Calculated properties

According to r2SCAN+U, ZnFeO(BO₃) in Pmc2₁, no. 26 has a mean Bader basin volume V_Bader of Zn of 8.6 Å3, a mean Bader basin volume V_Bader of Fe of 7.8 Å3, a mean Bader basin volume V_Bader of B of 1.6 Å3 and a mean Bader basin volume V_Bader of O of 12.5 Å3.
According to DFT-r2SCAN, YMg₂CuAu₄ in R3̄m, no. 166 has an absorption cross section per unit volume of a small sphere in water from 400 to 700 nm of 20 μm²/μm³ and an absorption cross section per unit volume of a small sphere in water from 700 to 1350 nm of 3.5 μm²/μm³.
At the DFT-r2SCAN level, TaNi₂Ru in I4/mmm, no. 139 shows a N(EF) with SOC of 0.43 per eV per atom and a SOC-corrected cohesive energy of 5.96 eV atom⁻¹.
At the DFT-r2SCAN level, NdPd₂O₄ in I4₁/a, no. 88 shows a bulk elastic modulus of 162 GPa.